DFT results

We ran transition-state theory on ωB97M-V//r2SCAN+rVV10 on the reaction C2H6ClOSi* + H* → C2H7ClOSi at a full inhibitor layer of dichlorodimethylsilane (bound by SiMe2Cl2 + H* → SiC2H6Cl* + HCl; 3.3 per nm²) on non-crystalline HfO2 with 6.7 surface OH groups per square nanometer (1.19 nm² cell) (remark: r2SCAN+rVV10 missed its lab check on layers' densities and losses; one patch of a glass that a learned potential made; the saddle may be that of another motion) and found that its forward activation energy from the Arrhenius equation at 250 °C is 0.81 eV, its lg(k_forward/s⁻¹) at 250 °C is 6.1 and its log10 kr (reverse reaction, kr in s⁻¹) at 250 °C is 11.3.
We ran optB88-vdW//r2SCAN+rVV10 on the reaction RuCpEt(CO)2 → Ru(C5H5)Et(CO)* + CO* (RuCpEt(CO)2 = dicarbonyl(cyclopentadienyl)(ethyl)ruthenium) on bare TiN(100) slab (1.16 nm² cell) (remark: r2SCAN+rVV10 missed its lab check on barriers) and found that its reaction barrier from the adsorbed state is 1.03 eV and its apparent activation energy relative to the separated reactants is -0.50 eV.